DFT results

r2SCAN meta-GGA run on KNd(SO4)2 (C2/m) finished: shear modulus = 32 GPa, Young's modulus = 84 GPa